Calculated properties

| Compound | Case | Functional | Remark | Result |
|---|---|---|---|---|
| Si3H8 adsorbed on the Si-terminated TaSi2(10-12) surface | - | optB88-vdW//rev-vdW-DF2 | the same calculation in rev-vdW-DF2 missed its lab check; some starts fell apart, so it may be short-lived | E_ads (negative if bound) -1.01 eV; formation energy referenced to gas-phase SiH4 and H2 -0.82 eV |
| SiMeCl3 adsorbed on Si(100)-(2×1), with one Cl on each dimer atom | coverage 0.85 per nm², intact | RPBE-D3//r2SCAN+rVV10 | not checked against measurements | adsorption energy E_ads (negative = exothermic) -0.28 eV |
| Si(OEt)4 adsorbed on bare Ru(0001) | coverage 0.99 per nm², intact | rev-vdW-DF2 | the same calculation in r2SCAN+rVV10 missed its lab check | adsorption energy E_ads (negative = exothermic) -1.61 eV |
| AlMe2(OiPr) adsorbed on bare bixbyite In2O3(111) | coverage 0.56 per nm², intact | r2SCAN+rVV10 | not checked against measurements; counts from the monomer, though the vapour can be largely dimers; at best metastable, as a reacted form is lower in r2SCAN+rVV10 | adsorption energy E_ads (negative = exothermic) -3.27 eV |
| Mo(NMe2)4 adsorbed on amorphous SiO2 with 4.1 OH per nm² | coverage 0.69 per nm², intact | HSE06-D3//r2SCAN+rVV10 | the same calculation in r2SCAN+rVV10 missed its lab check; one small patch, and a learned potential made the glass; the surface is metastable, as it has a lower form; at best metastable, as a reacted form is lower in r2SCAN+rVV10 | adsorption energy E_ads (negative = exothermic) -1.41 eV |
| Br2 adsorbed on monolayer MoS2 (freestanding) | coverage 0.72 per nm², intact | r2SCAN+rVV10 | not checked against measurements | adsorption energy E_ads (negative = exothermic) -0.37 eV |
| O3 on the bare (110) surface of rutile TiO2 | coverage 0.87 per nm², intact | rev-vdW-DF2//r2SCAN+rVV10 | the gap nearly closes, so it's sensitive to the cell and method; depends on the slab's thickness | adsorption energy E_ads (negative = exothermic) -0.75 eV |
| GaMe3 adsorbed on bare Mo(110) | coverage 0.89 per nm², intact | r2SCAN+rVV10 | this method missed its lab check; at best metastable, as a reacted form is lower in r2SCAN+rVV10 | adsorption energy E_ads (negative = exothermic) -1.99 eV |
| adsorbed cyclo[CH(SiCl3)CHCHCHCH] species on (011)-oriented, silicon-terminated RhSi (isostructural with MnP, axes chosen so that b < a < c) | - | optB88-vdW//rev-vdW-DF2 | the same calculation in rev-vdW-DF2 missed its lab check | E_ads (negative if bound) -1.76 eV; formation energy relative to HCl(g), SiH4(g), CH4(g) and H2(g) 1.56 eV |
| HfCl4 adsorbed on Ge(111), with one Cl on each top Ge atom | coverage 0.80 per nm², intact | HSE06-D3//r2SCAN+rVV10 | not checked against measurements | adsorption energy E_ads (negative = exothermic) -0.43 eV |
| adsorbed C2H4 on hydroxylated hexagonal-phase La2O3(0001) with a hydroxyl density of 10.0 OH nm⁻² | coverage 0.83 per nm², intact | HSE06-D3//r2SCAN+rVV10 | not checked against measurements; one of several forms of this termination; the surface is metastable, as it has a lower form | adsorption energy E_ads (negative = exothermic) -0.40 eV |
| adsorption structure of SiH2I2 on bare, non-hydroxylated α-Al2O3(0001) | coverage 0.73 per nm², intact | r2SCAN+rVV10 | not checked against measurements; at best metastable, as a reacted form is lower in r2SCAN+rVV10 | adsorption energy E_ads (negative = exothermic) -1.43 eV |